Calculated properties

Compound & Space group & Case & Method & Remark & Seebeck coefficient (1e+18 cm⁻³ doping, 300 K) [μV/K] & Seebeck coefficient (1e+19 cm⁻³ doping, 300 K) [μV/K] & Seebeck coefficient (1e+20 cm⁻³ doping, 300 K) [μV/K] & Seebeck coefficient (1e+21 cm⁻³ doping, 300 K) [μV/K] \\
\hline
stannite Cu$_2$CdSiTe$_4$ & I$\bar{4}$2m & p-type carriers & r²SCAN with spin–orbit coupling & The undoped crystal's own electrons and holes change the coefficient by 10 μV/K or more up to 10¹⁸ per cm³ at 600 K and up to 10¹⁹ at 900 K, and the second set's often at heavier doping and lower temperature too. Those values hang on the gap, and on giving electrons and holes the same relaxation time. r2SCAN usually makes a gap too narrow. HSE06 gives these bands a gap of 1.10 eV & 440 & 248 & 94 & 35 \\
BiInSe$_2$ & R3m & p-type carriers & r²SCAN with spin–orbit coupling & The undoped crystal's own electrons and holes change the coefficient by 10 μV/K or more up to 10¹⁸ per cm³ at 300 K, up to 10¹⁹ at 600 K and up to 10²⁰ at 900 K, and the second set's often at heavier doping and lower temperature too. Those values hang on the gap, and on giving electrons and holes the same relaxation time. r2SCAN usually makes a gap too narrow. HSE06 gives these bands a gap of 0.20 eV & 350 & 196 & 117 & 46 \\
Mg(ClO$_3$)$_2$·2H$_2$O & P2$_1$/c & p-type carriers & r²SCAN with spin–orbit coupling & - & 671 & 474 & 284 & 140 \\
Tl3SbS4 & P-1 & electrons & r²SCAN with spin–orbit coupling & - & -431 & -240 & -90 & -37 \\